Compound & Case & Functional & Remark & Energy barrier from the adsorbed reactants to the transition state [eV] & Transition-state energy relative to the separated reactants [eV] & Activation energy of the reverse reaction starting from the adsorbed products [eV] \\
\hline
α-cristobalite SiO2(101) at 4.9 NH2/nm² & etch step (*O)3Si(NH2) + HF(g) + HF(g) → (*O)2SiF(NH2) + *OH + HF(g) (HF breaking the Si-O back bond, with a second HF as the proton's relay), supercell cross-section 1.63 nm² & RPBE//r2SCAN+rVV10 & r2SCAN+rVV10 missed its lab check on barriers; a higher saddle may lie on the way; the surface is metastable, as it has a lower form & 1.76 & 0.89 & 0.17 \\